Calculated properties

At the r²SCAN level, Cl on C's site next to interstitial O in 4H-SiC (P63mc) (in its lowest form at each charge) (remark: not checked against measurements) shows a lowest principal value of the elastic dipole tensor for q = +1, EF = E_VBM (positive = expansive) of 18.9 eV, an elastic dipole P_mid (intermediate eigenvalue, positive for outward expansion of the crystal), charge +1, EF = VBM of 26.2 eV and a maximum principal elastic dipole, charge +1, EF − E_VBM = 0 (positive for expansion) of 35.1 eV.
According to r²SCAN, an interstitial Ti atom in wurtzite GaN (ground-state configuration in each charge state) (remark: not checked against measurements) has a lowest principal value of the elastic dipole tensor for q = +2, EF = E_VBM (positive = expansive) of 11.0 eV, an elastic dipole P_mid (intermediate eigenvalue, positive for outward expansion of the crystal), charge +2, EF = VBM of 22.5 eV and a maximum principal elastic dipole, charge +2, EF − E_VBM = 0 (positive for expansion) of 22.5 eV.
According to r²SCAN, Al-site Fe in alpha-Al₂O₃ (ground-state configuration in each charge state) (remark: the supercell may bias an open shell's anisotropy; not checked against measurements) has a lowest principal value of the elastic dipole tensor for q = -1, EF = E_VBM (positive = expansive) of 3.9 eV, an elastic dipole P_mid (intermediate eigenvalue, positive for outward expansion of the crystal), charge -1, EF = VBM of 13.5 eV and a maximum principal elastic dipole, charge -1, EF − E_VBM = 0 (positive for expansion) of 14.9 eV.
According to HSE06, Ga-site Pt in monoclinic InGaZnO₄ (No. 10) (ordered-cation model, ground-state structure for each q) (remark: not checked against measurements) has a lowest principal value of the elastic dipole tensor for q = +1, EF = E_VBM (positive = expansive) of 1.8 eV, an elastic dipole P_mid (intermediate eigenvalue, positive for outward expansion of the crystal), charge +1, EF = VBM of 8.9 eV and a maximum principal elastic dipole, charge +1, EF − E_VBM = 0 (positive for expansion) of 11.6 eV.
At the HSE06 level, Os on Hf's site in monoclinic HfO2 (P21/c) (in its lowest form at each charge) (remark: the supercell may bias an open shell's anisotropy; not checked against measurements) shows a lowest principal value of the elastic dipole tensor for q = +1, EF = E_VBM (positive = expansive) of -11.9 eV, an elastic dipole P_mid (intermediate eigenvalue, positive for outward expansion of the crystal), charge +1, EF = VBM of -1.9 eV and a maximum principal elastic dipole, charge +1, EF − E_VBM = 0 (positive for expansion) of 5.2 eV.
At the HSE06 level, the complex formed by Sb at a substitutional site and an interstitial F atom in diamond cubic Si (ground-state configuration in each charge state) shows a lowest eigenvalue of the elastic dipole tensor in charge state 0 (positive for lattice expansion) of 11.3 eV, an intermediate eigenvalue of the elastic dipole tensor in charge state 0 (positive for lattice expansion) of 11.6 eV and an elastic dipole tensor, max. principal value (q = 0, > 0 for expansion) of 11.6 eV.
At the DD-r2SCAN level, Si-site Mg in β-Si₃N₄ (ground-state configuration in each charge state) (remark: the supercell may bias an open shell's anisotropy; not checked against measurements) shows a lowest eigenvalue of the elastic dipole tensor in charge state 0 (positive for lattice expansion) of 10.8 eV, an intermediate eigenvalue of the elastic dipole tensor in charge state 0 (positive for lattice expansion) of 17.3 eV and an elastic dipole tensor, max. principal value (q = 0, > 0 for expansion) of 24.0 eV.
According to HSE06, O-site C in β-Ga₂O₃ (No. 12) (ground-state configuration in each charge state) (remark: the supercell may bias an open shell's anisotropy; not checked against measurements) has a lowest principal value of the elastic dipole tensor for q = -1, EF = E_VBM (positive = expansive) of 3.2 eV, an elastic dipole P_mid (intermediate eigenvalue, positive for outward expansion of the crystal), charge -1, EF = VBM of 6.8 eV and a maximum principal elastic dipole, charge -1, EF − E_VBM = 0 (positive for expansion) of 10.5 eV.
At the RPBE level, Ti-site Fe in C54 TiSi₂ (No. 70) (remark: not checked against measurements) shows an algebraically smallest eigenvalue of Pij, the elastic dipole tensor (positive if the crystal expands) of -8.1 eV, an intermediate eigenvalue of the elastic dipole tensor (positive for lattice expansion) of -7.7 eV and a P1 (elastic dipole principal values ordered P1 ≥ P2 ≥ P3, positive for dilatation of the crystal) of -5.9 eV.
At the r²SCAN level, the complex formed by O-site N and an interstitial F atom in quartz (SiO₂) (No. 154) (ground-state configuration in each charge state) (remark: not checked against measurements) shows a lowest eigenvalue of the elastic dipole tensor in charge state 0 (positive for lattice expansion) of 0.4 eV, an intermediate eigenvalue of the elastic dipole tensor in charge state 0 (positive for lattice expansion) of 3.2 eV and an elastic dipole tensor, max. principal value (q = 0, > 0 for expansion) of 5.2 eV.
At the HSE06 level, interstitial Co in bixbyite In2O3 (Ia-3) (in the lowest form on its migration path) (remark: a rival form or path lies close; the supercell may bias an open shell's anisotropy; not checked against measurements) shows a lowest principal value of the elastic dipole tensor for q = +2, EF = E_VBM (positive = expansive) of 6.9 eV, an elastic dipole P_mid (intermediate eigenvalue, positive for outward expansion of the crystal), charge +2, EF = VBM of 6.9 eV and a maximum principal elastic dipole, charge +2, EF − E_VBM = 0 (positive for expansion) of 10.8 eV.
At the PBEsol level, interstitial Ag in C (Fd-3m) (in the lowest form on its migration path) (remark: the same calculation in r2SCAN missed its lab check) shows a lowest principal value of the elastic dipole tensor for q = +1, EF = E_VBM (positive = expansive) of 44.1 eV, an elastic dipole P_mid (intermediate eigenvalue, positive for outward expansion of the crystal), charge +1, EF = VBM of 56.5 eV and a maximum principal elastic dipole, charge +1, EF − E_VBM = 0 (positive for expansion) of 99.0 eV.
At the DD-r2SCAN level, the complex formed by N-site C and Al-site Ti in wurtzite AlN (No. 186) (ground-state configuration in each charge state) (remark: not checked against measurements) shows a lowest eigenvalue of the elastic dipole tensor in charge state 0 (positive for lattice expansion) of 3.9 eV, an intermediate eigenvalue of the elastic dipole tensor in charge state 0 (positive for lattice expansion) of 10.6 eV and an elastic dipole tensor, max. principal value (q = 0, > 0 for expansion) of 10.6 eV.
At the HSE06 level, Sn-site Al in rutile SnO₂ (ground-state configuration in each charge state) (remark: the supercell may bias an open shell's anisotropy; not checked against measurements) shows a lowest principal value of the elastic dipole tensor for q = +1, EF = E_VBM (positive = expansive) of -9.2 eV, an elastic dipole P_mid (intermediate eigenvalue, positive for outward expansion of the crystal), charge +1, EF = VBM of -6.8 eV and a maximum principal elastic dipole, charge +1, EF − E_VBM = 0 (positive for expansion) of -5.2 eV.
At the PBEsol level, an interstitial Mg atom in monoclinic ZrO₂ (No. 14) (at the global minimum of its migration energy profile) (remark: a rival form or path lies close; not checked against measurements) shows a lowest principal value of the elastic dipole tensor for q = +2, EF = E_VBM (positive = expansive) of -2.4 eV, an elastic dipole P_mid (intermediate eigenvalue, positive for outward expansion of the crystal), charge +2, EF = VBM of 8.7 eV and a maximum principal elastic dipole, charge +2, EF − E_VBM = 0 (positive for expansion) of 15.7 eV.
At the HSE06 level, Zn-site Ru in zincite (ZnO) (ground-state configuration in each charge state) (remark: not checked against measurements) shows a lowest eigenvalue of the elastic dipole tensor in charge state 0 (positive for lattice expansion) of 5.0 eV, an intermediate eigenvalue of the elastic dipole tensor in charge state 0 (positive for lattice expansion) of 5.3 eV and an elastic dipole tensor, max. principal value (q = 0, > 0 for expansion) of 7.2 eV.